potassium lithium zinc telluride (KLiZnTe2) (C2/m, No. 12), (110) facet, film thickness 8.3 Å by PBEsol => calculated E_g 2.04 eV
Ta2Ni4AlGe5 (I4/mmm) by PBEsol (remark: doubtful: the cell and its end members may not have kept one structure) => mixing energy relative to TaNi2Al3 and TaNi2Ge3 in the P4/mmm structure -17.65 meV per atom
K2H6CoP2O8 (C2/m, No. 12), neutral H monovacancy (next to 1 O), 38-atom supercell by r2SCAN+rVV10 => net magnetic moment of the simulation cell (spin only) 7 Bohr magnetons, maximum spin magnetic moment on a single atom 2.982 Bohr magnetons
strontium molybdenum vanadium oxide (Sr4MoVO8) (Cmmm, No. 65), neutral O monovacancy (next to 1 V), supercell size: 28 atoms, reference: pure elements by WC (remark: doubtful: it includes the strain energy of another functional's geometry) => energy of formation 5.62 eV
lanthanum zirconium oxide (La6ZrO12) (R-3, No. 148), neutral O monovacancy (next to 4 La), 38-atom supercell by LDA => density of electronic states g(E) within roughly 0.4 eV on either side of the Fermi level 0.859 states/eV per atom
RhPdZnGa intermetallic (F-43m, No. 216), (110) facet, film thickness 17.0 Å by vdW-DF3-opt1 (remark: doubtful: it includes the strain energy of another functional's geometry) => surface energy per unit area 1.47 J/m^2
Ba4CaAl5Sn (P-6m2), Zn substituting for Sn, 1 in 4 by PBEsol => substitution energy 2.02 eV
B19 VPt (001) surface, film thickness 14.2 Å by r²SCAN => surface energy per unit area 2.14 J/m^2